Computed values

HSE06 on r²SCAN geometries run on low-density non-crystalline InGaZnO₄ (mass density 5.24 g/cm³), Ga atom (bonded to 4 O at 1.83 to 1.87 Å), quenched sample no. 4, free of defects (remark: such values missed their lab check; a learned potential made the glass) finished: C_Q (e²qQ/h) of ⁷¹Ga = 12.0 MHz